{"formula": "amorphous Ga-Zn oxide (Ga:Zn = 1:1)", "case": "H atom (neighbours Zn at 1.79 Å (which has 4 O), Zn at 1.90 Å (3 O), Zn at 2.21 Å (4 O); nearest O at 2.42 and 2.47 Å) with the most spin in its sphere at interstitial H (charge 0; as H on metal; nearest metals Zn at 1.8 Å, Zn at 1.9 Å, Zn at 2.2 Å, Zn at 2.6 Å and Zn at 2.8 Å)", "xc": "LAK on r2SCAN geometries", "remark": "a learned potential made the glass; the structure isn't a minimum in HSE06; this form is never the stable one in HSE06", "one-third of the trace of the ¹H hyperfine tensor [MHz]": 702, "principal value of A(¹H) with the smallest magnitude [MHz]": 700, "second-strongest principal hyperfine coupling to the hydrogen-1 nucleus [MHz]": 701, "¹H hyperfine coupling tensor principal component (largest in magnitude) [MHz]": 704}
{"formula": "low-density amorphous structure of InGaZnO4 at 4.75 grams per cubic centimetre", "case": "H atom (neighbours In at 1.86 Å (which has 4 O), In at 2.02 Å (5 O); nearest O at 2.77 and 2.82 Å) at an O vacancy holding one H (charge 0; as H on metal; the missing O was bonded to 2 In and 1 Ga; nearest metals Ga at 1.8 Å, In at 2.2 Å, In at 2.4 Å, Ga at 3.3 Å and Zn at 3.3 Å)", "xc": "r²SCAN", "remark": "not checked against measurements; a learned potential made the glass; it may ionize in a larger cell; this form is never the stable one in HSE06", "one-third of the trace of the ¹H hyperfine tensor [MHz]": 53.8, "principal value of A(¹H) with the smallest magnitude [MHz]": 51.0, "second-strongest principal hyperfine coupling to the hydrogen-1 nucleus [MHz]": 51.2, "¹H hyperfine coupling tensor principal component (largest in magnitude) [MHz]": 59.2}
{"formula": "amorphous In-Ga-Zn oxide (In:Ga:Zn = 1:2:1)", "case": "H atom (no metal; nearest O at 2.42 and 2.93 Å; H at 0.748 Å) at an O vacancy holding two H (charge +1; as H2; the missing O was bonded to 1 In, 1 Ga and 1 Zn; nearest metals Ga at 2.0 Å, Zn at 2.0 Å, In at 2.9 Å, Ga at 3.1 Å and Ga at 3.2 Å)", "xc": "HSE06 on r2SCAN geometries", "remark": "not checked against measurements; a learned potential made the glass; this form is never the stable one in HSE06", "one-third of the trace of the ¹H hyperfine tensor [MHz]": 3.3, "principal value of A(¹H) with the smallest magnitude [MHz]": 0.1, "second-strongest principal hyperfine coupling to the hydrogen-1 nucleus [MHz]": -2.7, "¹H hyperfine coupling tensor principal component (largest in magnitude) [MHz]": 12.5}
{"formula": "amorphous multicomponent oxide with In, Ga and Zn cations in a mole ratio of 1:1:2", "case": "H atom (neighbours Zn at 1.70 Å (which has 3 O), Zn at 1.86 Å (4 O); nearest O at 2.51 and 2.54 Å; H at 2.27 Å) with the most spin in its sphere at an O vacancy holding two H (charge +1; as two H on metals; the missing O was bonded to 1 Ga and 2 Zn; nearest metals Ga at 1.9 Å, Zn at 2.0 Å, Zn at 2.2 Å, Zn at 3.2 Å and Ga at 3.3 Å)", "xc": "HSE06 on r2SCAN geometries", "remark": "a learned potential made the glass; the structure isn't a minimum in HSE06; this form is never the stable one in HSE06", "one-third of the trace of the ¹H hyperfine tensor [MHz]": 842, "principal value of A(¹H) with the smallest magnitude [MHz]": 839, "second-strongest principal hyperfine coupling to the hydrogen-1 nucleus [MHz]": 840, "¹H hyperfine coupling tensor principal component (largest in magnitude) [MHz]": 846}
{"formula": "amorphous multicomponent oxide with In, Ga and Zn cations in a mole ratio of 1:4:1", "case": "H atom (neighbours Ga at 1.87 Å (which has 4 O); nearest O at 2.55 and 2.75 Å; H at 0.908 Å) at an O vacancy holding two H (charge +1; as H2; the missing O was bonded to 1 In and 2 Ga; nearest metals Ga at 2.1 Å, In at 2.5 Å, Ga at 2.6 Å, Ga at 2.9 Å and Ga at 3.4 Å)", "xc": "LAK on r2SCAN geometries", "remark": "not checked against measurements; a learned potential made the glass; this form is never the stable one in HSE06", "one-third of the trace of the ¹H hyperfine tensor [MHz]": 270, "principal value of A(¹H) with the smallest magnitude [MHz]": 257, "second-strongest principal hyperfine coupling to the hydrogen-1 nucleus [MHz]": 258, "¹H hyperfine coupling tensor principal component (largest in magnitude) [MHz]": 293}
{"formula": "amorphous multicomponent oxide with In, Ga and Zn cations in a mole ratio of 3:1:2", "case": "H that isn't a hydroxyl's at an O vacancy holding one H (charge 0; with one electron trapped on metals)", "xc": "LAK on r2SCAN geometries", "remark": "not checked against measurements; a learned potential made the glass; such forms are almost never the stable ones; most sites may ionize in a larger cell", "mean ¹H A_iso over 4 sites [MHz]": 55, "¹H hyperfine Fermi contact term (minimum over 4 sites) [MHz]": 21, "maximum isotropic ¹H hyperfine coupling constant over 4 sites [MHz]": 92, "SD (1σ) of ¹H a_iso over 4 sites [MHz]": 29}
{"formula": "a-InZnO (In:Zn = 1:5)", "case": "H atom (neighbours Zn at 1.69 Å (which has 3 O), Zn at 1.76 Å (4 O); nearest O at 2.41 and 2.55 Å) at an O vacancy holding one H (charge 0; as H on metal; the missing O was bonded to 1 In and 2 Zn; nearest metals In at 1.7 Å, Zn at 2.2 Å, Zn at 2.5 Å, Zn at 2.6 Å and Zn at 3.1 Å)", "xc": "LAK on r2SCAN geometries", "remark": "not checked against measurements; a learned potential made the glass; this form is never the stable one in HSE06", "one-third of the trace of the ¹H hyperfine tensor [MHz]": 59.5, "principal value of A(¹H) with the smallest magnitude [MHz]": 58.0, "second-strongest principal hyperfine coupling to the hydrogen-1 nucleus [MHz]": 58.4, "¹H hyperfine coupling tensor principal component (largest in magnitude) [MHz]": 62.2}
{"formula": "a-InZnO (In:Zn = 2:1)", "case": "H atom (neighbours In at 1.85 Å (which has 4 O), In at 1.88 Å (4 O); nearest O at 2.57 and 2.59 Å) at an O vacancy holding two H (charge +1; as two H on metals; the missing O was bonded to 3 In and 1 Zn; nearest metals In at 2.2 Å, In at 2.2 Å, In at 2.5 Å, Zn at 2.6 Å and In at 3.3 Å)", "xc": "r²SCAN", "remark": "a learned potential made the glass; the structure isn't a minimum in HSE06; this form is never the stable one in HSE06", "one-third of the trace of the ¹H hyperfine tensor [MHz]": 56.1, "principal value of A(¹H) with the smallest magnitude [MHz]": 53.4, "second-strongest principal hyperfine coupling to the hydrogen-1 nucleus [MHz]": 54.4, "¹H hyperfine coupling tensor principal component (largest in magnitude) [MHz]": 60.4}